DFT results

compound; symmetry; case; theory; remark; energy above the most favorable adatom position on the terrace [eV]
iridium (Ir); No. 225; silicon as a solute on the (111) face, unreconstructed, with the B step (close-packed, with a triangular microfacet), on the vicinal (332) surface with terraces 12.5 Å wide, one Si per 8.1 Å of step, with Si as an adatom on the terrace, in an fcc hollow; PBEsol; "not checked against measurements; on a coarse k-mesh"; 0.10